Computed values

* FrHPO3F [P-1]: r²SCAN electron m* at 13° relative to [011] 0.43 mₑ, conduction-band effective mass 7° off the bc-plane normal 0.44 mₑ, me* at 13° from b 0.47 mₑ